Computed values

We ran ωB97M-V//PBE0-D3(BJ) on the gas-phase reaction VMe4 + H2O → VMe3(OH) + CH4 (remark: not checked against measurements; the barrier from the reactants' complex may be much higher) and found that its activation enthalpy at 298 K (one step, from separated reactants) is 31.1 kJ/mol, its Gibbs energy of activation at 298 K and 1 bar (one step, from separated reactants) is 78 kJ/mol, its Gibbs energy of activation at 500 K and 1 bar (one step, from separated reactants) is 109 kJ/mol and its Gibbs energy of activation at 700 K and 1 bar (one step, from separated reactants) is 141 kJ/mol.
When gaseous Sr(OH)2 (name: dihydroxostrontium) is calculated with ωB97M-V without VV10//ωB97X-D3(BJ), the dipole moment is 3.09 D.
When the second intermediate in the aqueous cleavage of the Si-Si bond of Si(OSiH3)3-SiH3 (a cluster model of silicon under its native oxide) by OH⁻ (3 further explicit waters, etchant at 1 mol/L, associative path; at this point: with the bond broken and a new group on the center) is calculated with B3LYP-D4/C-PCM, the Si-Si distance (bond to the leaving group) is 3.962 Å.
We ran r2SCAN on a Cu_i center in α-aluminum(III) oxide (most stable configuration of each charge state) (remark: not checked against measurements) and found that its relaxation volume (charge +1, Fermi level at the valence band top) is 11.0 Å³, its relaxation volume (charge +1, Fermi level at the conduction band bottom) is 18.9 Å³, its slope of the formation energy with tensile biaxial strain in the (001) plane (charge +1, Fermi level at the valence band top) is -97 meV/% and its slope of the formation energy with tensile strain under uniaxial stress along [100] (charge +1, Fermi level at the valence band top) is -34 meV/%.
We ran r2SCAN+rVV10 on the 180-degree domain wall lying in (100) in ferroelectric Pca21 HfO2 (with the tetragonal pattern kept and the polar layers shifted by half a cell) (remark: not checked against measurements) and found that its wall energy is 478.7 mJ/m², its change in polarization across the wall (with oxygen staying in its cation tetrahedron) is 108.0 μC/cm² and its expansion across the wall is 14 pm.
When rutile TiO2 with 2 Y_Ti and 1 V_O per 8-f.u. cell ((110) film commensurately strained to a IrO2 substrate, minimum-energy configuration among those examined, Cm symmetry, ideal rutile axes ordered a ≤ b) is calculated with r2SCAN+rVV10 (remark: not checked against measurements; the rutile cell is partly reconstructed; functionals disagree on how polar it is; for one orientation of the dopants; undoped rutile TiO2 comes out much too soft; includes local shifts around the defects), the mean polar displacement of Ti along a is 0.091 Å, the mean polar displacement of Ti along b is 0.034 Å and the mean polar displacement of Ti along c is 0.000 Å.
We ran r2SCAN+rVV10 on Hf(OMe)4 adsorbed on amorphous Si2N2O with 1.7 NH2, 3.4 OH and 3.4 NH per nm² (undissociated, 0.85 molecules/nm²) (remark: one small patch, and a learned potential made the glass; the surface is metastable, as it has a lower form) and found that its deformation energy of the surface is 0.41 eV, its deformation energy of the adsorbate is 0.80 eV, its interaction energy of the deformed adsorbate and surface is -2.77 eV and its nonlocal dispersion term of the adsorption energy is -0.57 eV.
We ran HSE06 on a Sc_i center in diamond cubic elemental silicon (Fd-3m) (most stable configuration of each charge state) and found that its relaxation volume (charge +2, Fermi level at the valence band top) is 16.0 Å³, its relaxation volume (charge +2, Fermi level at the conduction band bottom) is 10.3 Å³, its slope of the formation energy with tensile biaxial strain in the (001) plane (charge +2, Fermi level at the valence band top) is -123 meV/%, its slope of the formation energy with tensile strain under uniaxial stress along [110] (charge +2, Fermi level at the valence band top, minimum over orientations) is -59 meV/% and its slope of the formation energy with tensile strain under uniaxial stress along [110] (charge +2, Fermi level at the valence band top, maximum over orientations) is -56 meV/%.
When randomly placed Al atoms on Mo sites in Mo (Im-3m) (6.0 per 100 lattice sites, atoms at rest, averaged over directions) is calculated with r2SCAN + Kubo-Greenwood on PBEsol geometries (remark: not checked against measurements), the residual resistivity is 40.1 μΩ cm and the residual resistivity per defect concentration is 6.7 μΩ cm per % of sites.
When the reaction CH3CCH2* → CH2CCH2* + H* on Ni-terminated δ-Ni2Si(100) (axes b < a < c) is calculated with harmonic transition-state theory on RPBE//rev-vdW-DF2, the log10 of the forward rate constant in s⁻¹ (200 °C) is 3.6, the log10 of the forward rate constant in s⁻¹ (300 °C) is 5.2, the log10 of the forward rate constant in s⁻¹ (400 °C) is 6.4 and the log10 of the backward rate constant in s⁻¹ (300 °C, per site at unit coverages) is 7.6.
When the reaction CCC* → C2* + C* on Si-terminated C54-TiSi2(111) is calculated with rev-vdW-DF2 (remark: this method missed its lab check; the surface itself rearranges), the activation barrier from the adsorbed reactant is 1.24 eV.
When one triplet O2 molecule in carbon-bridged OSG (SiCOH) with bridging CH2:O = 1:3 (model Si32C16O48H32) (at one cell's bottleneck, in a ring of 7 Si and 7 O atoms, centred 2.43 Å from the nearest atom of the undisturbed glass, closest contact O to O 2.67 Å, at the transition state) is calculated with r2SCAN+rVV10 (remark: the glass is a bond-switching model; the search can miss sites where the gas takes an electron or reacts), the harmonic wavenumber of the guest with the glass held still (highest mode) is 1630 cm-1, the harmonic wavenumber of the guest with the glass held still (2nd highest mode) is 220 cm-1, the harmonic wavenumber of the guest with the glass held still (3rd highest mode) is 200 cm-1, the harmonic wavenumber of the guest with the glass held still (4th highest mode) is 170 cm-1 and the harmonic wavenumber of the guest with the glass held still (5th highest mode) is 150 cm-1.
We ran optB88-vdW//rev-vdW-DF2 on MoBr2* on Si-terminated Mo3Si(110) (remark: the same calculation in rev-vdW-DF2 missed its lab check) and found that its formation energy (against Mo(s), HBr(g) and H2(g)) is -2.59 eV.
When gaseous TaF4(SMe) (name: tetrafluoro(methanethiolato)tantalum) is calculated with ωB97M-V//ωB97X-D3(BJ), the S 3p share of the orbital emptied by vertical ionization is 80 %, the Ta 5d share of the orbital emptied by vertical ionization is 8 %, the H 1s share of the orbital emptied by vertical ionization is 5 % and the root-mean-square radius of the orbital emptied by vertical ionization is 1.5 Å.
We ran r2SCAN + transition-state theory with r2SCAN vibrations on an Al_i center in Al5 W1 (P6_322) (remark: this method missed its lab check on diffusion in compounds) and found that its log10 of the defect's own diffusion coefficient in cm²/s at 300 °C (in the basal plane) is -4.1.
We ran harmonic transition-state theory on optB88-vdW//rev-vdW-DF2 on the ring opening of cyclic C6* to a C6* chain on the Ru(0001) surface (chain-C6: a chain of bare carbon atoms, ring-C6: a ring of bare carbon atoms) (remark: the same calculation in rev-vdW-DF2 missed its lab check on barriers) and found that its log10 of the forward rate constant in s⁻¹ (200 °C) is 5.6, its log10 of the forward rate constant in s⁻¹ (300 °C) is 7.0, its log10 of the forward rate constant in s⁻¹ (400 °C) is 8.0 and its log10 of the backward rate constant in s⁻¹ (300 °C) is -0.1.
When interstitial H next to interstitial O in hexagonal La2O3 (P-3m1) (charge 0, spin 1/2, about Cs symmetry, nucleus: H with 1 O at 1.00 Å and 3 La at 2.70 to 2.81 Å, part of the defect, 3.08 Å from the atom with the most spin) is calculated with PBEsol on HSE06 geometries (remark: this charge is never the stable one), the isotropic ¹H hyperfine coupling a is -5.27 MHz, the axial ¹H hyperfine coupling b (A∥ = a + 2b) is 13.4 MHz and the net spin on the atom (in its Voronoi cell) is 0.016 electrons.
We ran r2SCAN on r2SCAN+rVV10 geometries on the 2H polytype of MoSe2 (P63/mmc) with vanadium replacing 12.5% of the molybdenum (2.0×10²¹ dopant atoms per cm³) (layered bulk, ordered array of neutral dopants, undoped r2SCAN+rVV10 cell) (remark: not checked against measurements) and found that its change from spin-orbit coupling in the Fermi level's depth in the band (undoped host with as many holes in rigid bands) is -0.015 eV.
When gaseous AlCpCl2 (name: dichloro(cyclopentadienyl)aluminium) is calculated with ωB97X-D3(BJ), the zero-point energy is 2.410 eV.
When a W_Ga center in zinc blende gallium monoarsenide is calculated with DD-RSH-CAM, the distance from the W atom to its nearest neighbour, As (charge +1) is 2.44 Å, the displacement of the W atom from the lattice site (charge +1) is 0.09 Å, the distance from the W atom to its nearest neighbour, As (charge 0) is 2.46 Å, the displacement of the W atom from the lattice site (charge 0) is 0.07 Å, the distance from the W atom to its nearest neighbour, As (charge -1) is 2.40 Å and the displacement of the W atom from the lattice site (charge -1) is 0.01 Å.
We ran B2GP-PLYP-D3(BJ)//ωB97X-D3(BJ) on the gas-phase dissociative electron attachment e⁻ + RuCpMe(CO)2 → RuCp(CO)2 + CH3⁻ (remark: not checked against measurements) and found that its thermochemical threshold energy at 0 K is 2.47 eV.
When the reaction SiH4* + Br* → SiH3* + HBr* on Si-terminated ZrSi2(021) (axes c < a < b) is calculated with harmonic transition-state theory on r2SCAN+rVV10//rev-vdW-DF2 (remark: the same calculation in rev-vdW-DF2 missed its lab check on barriers; a lower path, on which other bonds change too, may exist), the log10 of the forward rate constant in s⁻¹ (200 °C, per site at unit coverages) is -6.7, the log10 of the forward rate constant in s⁻¹ (300 °C, per site at unit coverages) is -3.2, the log10 of the forward rate constant in s⁻¹ (400 °C, per site at unit coverages) is -0.8 and the log10 of the backward rate constant in s⁻¹ (300 °C, per site at unit coverages) is 3.0.
When SiMe3F adsorbed on bare Cu(111) (undissociated, 1.14 molecules/nm²) is calculated with rev-vdW-DF2 (remark: the same calculation in r2SCAN+rVV10 missed its lab check), the adsorption energy (negative if bound) is -0.35 eV.
We ran PBE0-D3(BJ)//ωB97X-D3(BJ) on gaseous Ni(CO)3(SMe2) (name: tricarbonyl(dimethyl sulfide)nickel) (remark: not checked against measurements) and found that its anion vertical detachment energy (the anion is in loosely held pieces) is 1.51 eV.
When CoAl (Pm-3m) is calculated with RPBE on rescaled PBEsol geometries, the bulk density of states at the Fermi level is 0.374 states/(eV atom).
We ran rev-vdW-DF2 on splitting of chemisorbed AlH(CH3)2Cl into adsorbed AlH(CH3)2 and a chlorine adatom on Al-terminated RuAl(100) (remark: this method puts whole depositions too far uphill) and found that its reaction energy (each species adsorbed separately) is 0.02 eV.
When TaF4* on Si-terminated TaSi2(10-12) is calculated with optB88-vdW//rev-vdW-DF2 (remark: the same calculation in rev-vdW-DF2 missed its lab check on binding energies), the harmonic free energy of adsorption at 10 Pa (200 °C) is -1.01 eV, the harmonic free energy of adsorption at 10 Pa (300 °C) is -0.74 eV and the harmonic free energy of adsorption at 10 Pa (400 °C) is -0.47 eV.
We ran ωB97X-D3(BJ) on gaseous GeH2FCl⁻ (doublet, anion of: chlorofluorogermane) and found that its H-Ge-H angle is 109 degrees.
We ran DD-PBE0 on oxygen interstitial (O_i) in amorphous In-Zn oxide with In:Zn = 1:5 (at a site where it rests at charge 0 as a peroxide ion, with O bonded to Zn at 1.96 Å, Zn at 2.01 Å, Zn at 2.17 Å, and O bonded to Zn at 2.05 Å, In at 2.20 Å, Fermi level at the conduction band minimum, against ½O2) (remark: a learned potential made the glass; not checked against measurements, and a related check on crystals missed; a single hole may be bound too weakly; one site in one model; a lower form of another sort isn't counted) and found that its formation energy (charge -1) is 0.69 eV.
When MeOH adsorbed on Si0.5Ge0.5(100)-(2×1), with one Cl on each dimer atom (undissociated, 0.82 molecules/nm²) is calculated with HSE06-D3//r2SCAN+rVV10 (remark: not checked against measurements; one random arrangement of the alloy), the adsorption energy (negative if bound) is -0.26 eV.
When interstitial H in anatase TiO2 (I41/amd) (charge +1, atom: Ti with 6 O at 1.90 to 2.18 Å, 2.6 Å from the defect) is calculated with r2SCAN, the Bader charge of Ti (ground state) is 2.32 e and the change in the Bader charge of Ti (from the perfect crystal) is -0.01 e.
When the gas-phase dissociative electron attachment e⁻ + Ni(CO)4 → Ni(CO)3⁻ + CO is calculated with ωB97M-V//ωB97X-D3(BJ) (remark: not checked against measurements; the double hybrid and the other functionals disagree), the thermochemical threshold energy at 0 K is 0.09 eV.